At the PBE+D3(BJ) level, ordered MoS1.5Te0.5 in Cm, no. 8 shows an E_form of -0.81 eV/atom.
According to AM05, K2ReI3Cl3 in Fmm2, no. 42 (remark: doubtful: it includes the strain energy of another functional's geometry) has an E_form of -0.91 eV/atom.
According to PET-OMAD-S+D3(BJ) (machine-learned potential), Bi4Sb4SeS5Te6 in Pm, no. 6 has an E_form of -0.31 eV/atom.
At the MACE-MPA-0 (machine-learned potential) level, CaFe2PAs in I4mm shows an E_form of -0.69 eV/atom.
According to PBEsol, chalcopyrite GaP0.5As0.5 has an E_form of -0.36 eV/atom.
According to PBEsol, Mn3Co in Pm-3m (remark: doubtful) has an E_form of -0.03 eV/atom.
According to rVV10, Na2TaNbO6 in R-3 (remark: doubtful: it includes the strain energy of another functional's geometry) has an E_form of -2.80 eV/atom.
According to r²SCAN, K2Ag2SiGeO6 in C2 has an E_form of -1.68 eV/atom.
At the PBE level, RuOs3GeSn3 in P1, no. 1 shows an E_form of 0.44 eV/atom.
At the LDA level, Hf2SSe2Te in Pm, no. 6 (remark: doubtful: it includes the strain energy of another functional's geometry) shows an E_form of -1.27 eV/atom.
At the PBEsol level, WC-type MoP shows an E_form of -0.76 eV/atom.
According to vdW-DF-C09, VWN2 in Imm2 (remark: doubtful: it includes the strain energy of another functional's geometry) has an E_form of -1.21 eV/atom.
At the PBEsol level, MgScGaO4 in R3m, no. 160 shows an E_form of -2.77 eV/atom.
At the revPBE level, ordered PtGe0.5Si0.5 in Pmc21, no. 26 (remark: doubtful: it includes the strain energy of another functional's geometry) shows an E_form of -0.42 eV/atom.
At the PBE level, kotoite-type Mg3B2O6 (remark: doubtful: it includes the strain energy of another functional's geometry) shows an E_form of -2.64 eV/atom.
At the MACE-MPA-0+D3(BJ) (machine-learned potential) level, InSbSeTe2 in R3m, no. 160 shows an E_form of -0.28 eV/atom.